Calculated properties

Ga4In4As3P5 [Amm2] / DFT (LDA) (remark: doubtful: it includes the strain energy of another functional's geometry) / energy of mixing from InGaAs2 and InGaP2 in the Amm2 structure: 4.348 meV/atom
In4Ga4AsP7 [Pm] / revTPSS (remark: doubtful: it includes the strain energy of another functional's geometry) / energy of mixing from InGaAs2 and InGaP2 in the Amm2 structure: 0.928 meV/atom